Ni₂MoO₅ (P1) by r2SCAN+U (remark: the magnetic order is undecided) -> net magnetic moment 0.19 μB/atom
TiMnCo4Ge2 (I41/amd) by r2SCAN -> volume 11.9 Å³/atom
Pt₃P₄ (P2₁/c), without spin polarization by r2SCAN+rVV10 -> density 10.65 g/cm³, cohesive energy 5.29 eV/atom, states at Fermi level 0.198 per eV per atom
Pb₂TiO₆ (C2/c) by r2SCAN+rVV10 -> density 8.03 g/cm³, energy above competing phases 54 meV/atom, cohesive energy 4.89 eV/atom
Cs₂NiBi₂ (Cmcm), without spin polarization by r2SCAN -> volume 42.3 Å³/atom
SnV₂O₅ (P6₃/mmc) by r2SCAN+U+rVV10 (remark: the magnetic order is undecided) -> net magnetic moment 0.50 μB/atom
La₂BiCoTiN₃ (P4/nmm) by PBEsol -> shear modulus 55 GPa, Young's modulus 141 GPa
YCrRu(121) (Imma) by r2SCAN -> surface energy 1.62 J/m2
Ba₃Mo₂As₄ (Pnma) by r2SCAN -> density 5.78 g/cm³, energy above competing phases 148 meV/atom, cohesive energy 4.03 eV/atom, states at Fermi level 0.27 per eV per atom
Mg₄Sc₃Ti₅S₁₆ (R3̄m) by r2SCAN -> volume 20.5 Å³/atom
SiSb₄ (P2₁/m) by r2SCAN+rVV10 -> volume 28.5 Å³/atom
Ni₃AlSn (P2/m) by r2SCAN -> density 8.04 g/cm³, energy above competing phases 30 meV/atom, cohesive energy 4.53 eV/atom, states at Fermi level 0.52 per eV per atom
BaZnW2Te6 (P1) by r2SCAN -> theoretical band gap 0.00 eV
La₂TbTiO₆ (P2₁/c) by r2SCAN+U -> formation energy -3.69 eV/atom
Cr₅Nb₂W₂O₁₈ (P4₂nm) by r2SCAN+U -> bulk modulus 232 GPa
Cd₃IrO₆ (R3̄c) by r2SCAN -> largest atomic moment 1.12 μB, magnetisation 0.00 T, lead of parallel spins over the best other order -63 meV per magnetic atom
Ni3Pd2Cu3 (P4mm) by r2SCAN -> shear modulus 69 GPa, Young's modulus 185 GPa
Mg₃O₂(SeO₃) (P1̄) by r2SCAN+rVV10 -> density 4.09 g/cm³, energy above competing phases 73 meV/atom, cohesive energy 4.78 eV/atom
BaPd₃Si₅ (P2₁3) by r2SCAN -> density 6.24 g/cm³, energy above competing phases 158 meV/atom, cohesive energy 4.57 eV/atom, states at Fermi level 0.28 per eV per atom
Lu₂MgHfO₆ (P2₁/c) by r2SCANh -> theoretical least direct gap 6.68 eV, theoretical band gap with spin-orbit coupling 6.50 eV, density 9.19 g/cm³, energy above competing phases 58 meV/atom
TaMn₂Fe₆ (Imm2) by r2SCAN -> density 8.91 g/cm³, cohesive energy 4.73 eV/atom, states at Fermi level 0.59 per eV per atom
Nb₃Pd₄C₃ (P3) by r2SCAN (remark: the magnetic order is undecided) -> largest atomic moment 0.38 μB, magnetisation 0.07 T, size of the spin polarisation at Fermi level 26 %, lead of parallel spins over the best other order 0.0 meV per magnetic atom
Nb2V5MnSiB4 (I4cm) by r2SCAN -> volume 11.2 Å³/atom
Cs2HgPb (Cmcm), start: r²SCAN by GW (G0W0 from r2SCAN) -> theoretical band gap 0.79 eV